* SnGeSiN₄ (space group Pm), substitutional Al on the Sn site (site 1 of 2), 1 in 4: PBE lattice constant a 7.989 Å, lattice constant b 3.122 Å, lattice constant c 8.238 Å, mean distance from the doped site to its 4 nearest neighbours 1.839 Å, change in volume per atom -1.674 %
* Pb₂SeTe (space group Pmc2₁): PBEsol lattice constant a 4.433 Å, lattice constant b 4.437 Å, lattice constant c 12.69 Å, density 8.263 g/cm³, mean distance to the nearest neighbour 3.024 Å, shortest distance between two atoms 2.947 Å
* rock-salt lead selenide: LDA lattice constant a 6.031 Å [lab value: a = 6.124 Å (halite, 298 K)]
* bcc chromium, Ti on a lattice site, 6.25% Ti: PBEsol lattice constant a 2.833 Å, mean distance from the doped site to its 8 nearest neighbours 2.483 Å, change in volume per atom 1.937 %
* Zr₂Hf₃N₅ (space group Immm): PBEsol lattice constant a 3.190 Å, lattice constant b 4.514 Å, lattice constant c 15.99 Å
* InSc₂N₃ (space group Immm), substitutional Zr on the Sc site, 1 in 10: PBEsol lattice constant a 3.219 Å, lattice constant b 4.545 Å, lattice constant c 9.617 Å, mean distance from the doped site to its 6 nearest neighbours 2.237 Å, change in volume per atom 0.495 %
* Cd₂SeTe (space group P4̄m2), substitutional As on the Se site, 1 in 8: PBE lattice constant a 4.530 Å, lattice constant c 6.399 Å, mean distance from the doped site to its 4 nearest neighbours 2.628 Å, change in volume per atom -0.300 %
* ZrTi₂CN₂ (space group P3m1): r²SCAN lattice constant a 3.116 Å, lattice constant c 7.602 Å
* AlNiCu (space group I4mm): PBE lattice constant a 2.942 Å, lattice constant c 8.424 Å, density 6.797 g/cm³, mean distance to the nearest neighbour 2.483 Å, shortest distance between two atoms 2.457 Å
* Ni₃CoSi₈ (space group P4/mmm), substitutional Fe on the Ni site (site 2 of 2), 1 in 12: LDA lattice constant a 3.749 Å, lattice constant c 10.63 Å, mean distance from the doped site to its 8 nearest neighbours 2.272 Å, change in volume per atom -0.452 %
* Ti₂InLiO₆ (space group R3): PBEsol lattice constant a 5.108 Å, lattice constant c 14.28 Å
* AlZrHf₂ (space group Pmm2), substitutional Sc on the Hf site (next to 4 Al, 6 Hf and 2 Zr), 1 in 16: r²SCAN lattice constant a 3.153 Å, lattice constant b 4.968 Å, lattice constant c 5.344 Å, mean distance from the doped site to its 12 nearest neighbours 3.116 Å, change in volume per atom 0.237 %